Computed values

With r2SCAN on HSE06 geometries, we obtain for iridium at the gallium position (Ir$_{Ga}$) in zinc-blende gallium arsenide (space group F$\bar{4}$3m) (charge 0, spin 1, about Cs symmetry, nucleus: Ga with 4 As at 2.45 to 2.49 Å, 3.99 Å from the atom with the most spin, mean of 2 alike) (remark: the ground state is unsure) a net spin within the atom's Voronoi cell of 0.017 electrons.
Calculations on the ligand transfer O* + Hacnac → O-H* + acnac* (acnac = 4-iminopent-2-en-2-olate), which hands acnac to a top Mg atom (originally bonded to 5 O) on unpassivated MgO(100) surface (cell area 1.41 nm²) with HSE06-D3(BJ)//r2SCAN+rVV10 (remark: not checked against measurements) yield a binding energy of the reactant on the surface before reaction (negative if bound) of -1.29 eV and a reaction energy for the most stable surface form found, from separated reactants to product of -1.16 eV.
Calculations on H diffusion along the Σ5 (210)[001] symmetric tilt grain boundary in fcc Ir with DFT-PBEsol (remark: the same calculation in r2SCAN missed its lab check) yield a segregation energy relative to the most stable site in bulk Ir (negative = favourable) of -0.88 eV.
With r2SCAN-D4/SMD//B3LYP-D4, we obtain for the aqueous cleavage of the Si-N bond of Si(NHSiH3)2F-NHSiH3 (a cluster model of silicon nitride) by HF with H3PO4 (3 further explicit waters, etchant at 1 mol/L, its parts already together, associative path) (remark: this method missed its lab check) a ΔG of TS2 vs. separated reactants (H transfer, 25 °C) of -9.9 kJ mol⁻¹.
With ωB97M-V/SMD//B3LYP-D4, we obtain for the third intermediate in the aqueous cleavage of the Si-N bond of SiF3-N(SiH3)2 (a cluster model of silicon nitride) by F⁻ (1 further explicit water, etchant at 1 mol/L, associative path; at this point: adduct) a Wiberg bond index of the Si–N bond to the leaving group of 0.34, a net atomic charge of the silicon centre from intrinsic atomic orbitals of 1.96 e, an IAO charge on the leaving N of -1.10 e and a Si-O Wiberg bond order (new bond) of 0.61.
Calculations on the reaction Ti(CH3)2Cp2* + H* → Ti(CH3)2(Cp)* + CpH* on Si-terminated C54-TiSi2(111) precovered with 13.2 H per nm² (A = 1.82 nm²) with harmonic transition-state theory on optB88-vdW//rev-vdW-DF2 (remark: the same calculation in rev-vdW-DF2 missed its lab check on clean surfaces' barriers; the surface itself rearranges; the layer rearranges into a lower form than its reference; the layer has a lower arrangement that the search missed; the search may have missed a lower arrangement of the layer; may include a further rebuilding of the surface; only an estimate, as no saddle converged; may be too fast, as any rise to the separated fragments isn't counted) yield a log10 of the forward rate coefficient in s⁻¹ per surface site at 200 °C, for unit coverages of the reactants of -4.5, a log10 of the forward rate coefficient in s⁻¹ per surface site at 300 °C, for unit coverages of the reactants of -1.3 and a log10 of the forward rate coefficient in s⁻¹ per surface site at 400 °C, for unit coverages of the reactants of 0.9.
With DD-PBE0 on HSE06 geometries, we obtain for Fe on Ga's site next to Li on Ga's site in wurtzite GaN (space group P63mc) (charge +1, spin 3, about Cs symmetry, nucleus: N with 3 Ga at 1.95 to 1.96 Å and 1 Li at 2.20 Å, 3.85 Å from the atom with the most spin, mean of 2 alike) (remark: may be spin-contaminated) an isotropic ¹⁴N hfcc of 3.62 MHz, a ¹⁴N anisotropic hyperfine constant b (A∥ = a + 2b) of 5.59 MHz, a ¹⁴N nuclear quadrupole coupling constant of 4.02 MHz and a net spin within the atom's Voronoi cell of 0.717 electrons.
Calculations on an O atom (bonded to 2 Ga and 1 Zn; 3.08 Å from the defect) at an O vacancy (charge +2; the missing O was bonded to 1 Ga and 2 Zn; nearest metals Ga at 2.3 Å, Zn at 2.4 Å, Zn at 2.9 Å, Ga at 2.9 Å and Ga at 3.1 Å) in amorphous Ga-Zn oxide (Ga:Zn = 1:1) with HSE06 on r2SCAN geometries (remark: such values missed their lab check; a learned potential made the glass) yield an electric quadrupole coupling constant C_Q of the O-17 nucleus of 6.53 MHz.
With r2SCAN + T-matrix and Boltzmann transport, we obtain for a magnesium interstitial (Mg$_{i}$) in diamond (carbon) (defects of charge -2, ignoring scattering from mobile carriers) (remark: this method missed its lab check on dopants that give free carriers) a defect concentration at which κ$_{latt}$(300 K) is 10% below its defect-free value of 9.1e+17 per cm³ and a defect concentration at which κ$_{latt}$(300 K) is 50% below its defect-free value of 1.2e+19 per cm³.
With DFT-PBEsol, we obtain for a 5-atom In cluster on W(110), with half a layer of O in threefold hollows (2×1) (lowest form found, unreacted with the surface) (remark: the same calculation in r2SCAN+rVV10 missed its lab check; a larger cell may hold a lower, longer shape; the flat form isn't level) an energy gain per atom on clustering of isolated adatoms (positive if clustering is favourable) of 0.01 eV, a binding energy per atom relative to free atoms (positive = bound) of 2.74 eV and an energy to split into supported clusters of 3 and 2 atoms of -0.36 eV.
With HSE06 on r2SCAN geometries, we obtain for gallium interstitial in amorphous Ta$_{2}$O$_{5}$ (in charge state +1, E$_{F}$ = (E$_{VBM}$ + E$_{CBM}$)/2, averaged over the most favourable site per cell) (remark: not checked against measurements; a learned potential made the glass) an E$_{sol}$ vs. isolated Ga atom of -3.25 eV.
With ωB97M-V//ωB97X-D3(BJ), we obtain for removal of one neutral chlorine atom from gaseous MgCl(NiPr$_{2}$)⁻ to leave Mg(NiPr$_{2}$)⁻ (remark: not checked against measurements) an E$_{diss}$ at 0 K of 4.38 eV.
With HSE06-D3(BJ)//r2SCAN+rVV10, we obtain for the reaction Al* + 3 F* + 3 SiBr4(g) → Al vacancy + AlBr3(g) + 3 SiFBr3(g) at a top Al atom (originally bonded to 5 F) on α-phase AlF$_{3}$(11$\bar{2}$0) (cell area 1.39 nm²) (remark: r2SCAN+rVV10 missed its lab check on which materials etch) an energy of the overall reaction per atom removed of 3.08 eV.
With HSE06 ΔSCF on r2SCAN+rVV10 geometries, we obtain for an O atom (in C2H3O2; bonded to C, and to Si of the surface) of reacted acetic acid (split into C2H3O2 (on Si) and H (on N)) on amorphous Si$_{3}$N$_{4}$ slab with 4.3 F/nm² and 4.3 NH/nm² on its surface (0.86 nm⁻² coverage) (remark: its lab check passed, but had no case like this; one small patch, and a learned potential made the glass; the surface is metastable, as it has a lower form; other products may be lower) a BE(O 1s) relative to E$_{vac}$ of the surface prior to adsorption (single-line experimental calibration) of 537.56 eV.
With DFT-HSE06, we obtain for F on N's site with added H near the interface of Si3N4 on the polar faces of GaN (depth 1.2 Å in the GaN, Ga-polar (0001) face against Si$_{3}$N$_{4}$, interface 1) (remark: one site in one model; its depth differs with its charge) a total spin moment in charge state +3 of 0.00 μB.
Calculations on polar orthorhombic (Pca21) Hf0.5Zr0.5O2 with Sc on 9.38% of the cation sites and P on 9.38% of the cation sites (stress-free, one quasi-random Hf13Zr13Sc3P3O64 cell, uniform polarization reversal through the tetragonal structure) with HSE06 on r2SCAN+rVV10 geometries (remark: not checked against measurements; the tetragonal structure is distorted; the reversed state isn't stable) yield a barrier to the t-phase of 5.0 meV per formula unit.
Calculations on the gas-phase reaction Mn(SiH3)(CO)5 → Mn(SiH3)(CO)4 + CO with a collision-limit estimate on PBE0-D3(BJ) (remark: not checked against measurements) yield a log10 of the upper limit to the high-pressure-limit rate constant (s⁻¹) at 200 °C of -2.5, a log10 of the upper limit to the high-pressure-limit rate constant (s⁻¹) at 300 °C of 1.2 and a log10 of the upper limit to the high-pressure-limit rate constant (s⁻¹) at 400 °C of 3.8.
With DFT-PBEsol, we obtain for Cu at the coincidence-site interface formed by Mo(110) and wurtzite-type AlN(000$\bar{1}$) with N termination (one solute per 0.84 nm² of interface, lattice-matched at 6:5 surface cells with a 19.5° twist, mismatch strain of 1.4% and -0.6% taken up by AlN) (remark: not checked against measurements; an idealized interface, with no sites tried inside the AlN) a ΔE$_{seg}$ for the most stable segregation site, bulk Mo substitutional reference (negative = attractive) of -0.81 eV.
Calculations on Ga on Al's site next to a vacancy of O in alpha-Al2O3 (space group R-3c) (charge -1, spin 1/2, about C1 symmetry, nucleus: Ga with 3 O at 1.99 to 2.21 Å, part of the defect and with the most spin) with PBEsol on HSE06 geometries (remark: the isotropic part lacks core polarization) yield an isotropic hyperfine parameter a(⁶⁹Ga) of 790 MHz and a dipolar hyperfine coupling T(⁶⁹Ga) (A∥ = A$_{iso}$ + 2T) of 108 MHz.
Calculations on CHOH adsorbed on the Rh(211) surface with 1.7 preadsorbed Cp ligands per nm² (A = 1.78 nm²) with rev-vdW-DF2 (remark: the search may have missed a lower arrangement of the layer) yield a q$_{Bader}$(ads) of -0.14 e, an adsorbate-induced work function change of 0.05 eV and a largest harmonic frequency of the adsorbed species of 3173 cm⁻¹.
Calculations on the gas-phase ion-pair formation e⁻ + S(OH)(OtBu) → S(OtBu)⁺ (as loosely held pieces) + OH⁻ + e⁻ with B2GP-PLYP-D3(BJ)//ωB97X-D3(BJ) (remark: not checked against measurements) yield a thermodynamic threshold (T = 0 K) of 9.03 eV.
With LAK on r2SCAN geometries, we obtain for an O atom (bonded to 2 In and 1 Zn; 3.33 Å from the defect) at an O vacancy (charge +2; the missing O was bonded to 4 Zn; nearest metals Zn at 2.5 Å, Zn at 2.6 Å, Zn at 2.6 Å, Zn at 2.9 Å and Zn at 3.0 Å) in non-crystalline In–Ga–Zn oxide with [In]:[Ga]:[Zn] = 5:1:6 (remark: such values missed their lab check; a learned potential made the glass) an electric quadrupole coupling constant C_Q of the O-17 nucleus of 4.45 MHz.
With G0W0@ωB97X-D3(BJ)//ωB97X-D3(BJ), we obtain for gaseous TiCl(OH) (name: chloro(hydroxo)titanium) (remark: not checked against measurements) an IE of occupied level 1, numbered from the top with degenerate levels merged of 7.6 eV, an IE of occupied level 2, numbered from the top with degenerate levels merged of 9.0 eV, an IE of occupied level 3, numbered from the top with degenerate levels merged of 11.4 eV, an IE of occupied level 4, numbered from the top with degenerate levels merged of 12.1 eV, an IE of occupied level 5, numbered from the top with degenerate levels merged of 12.3 eV and an IE of occupied level 6, numbered from the top with degenerate levels merged of 17.1 eV.
Calculations on a Zn atom (bonded to Ti of the surface) of the adsorbed product of the step ZnEt* → Zn* + Et* (earlier: ZnEt2 dissociates at its bond to Et) on bare TiN(100) (coverage 0.86 per nm²) with r2SCAN+rVV10 (remark: the product may have lower forms) yield a d(Zn–Ti_surf) of 2.83 Å and a height relative to the topmost heavy atom of the surface before adsorption of 2.7 Å.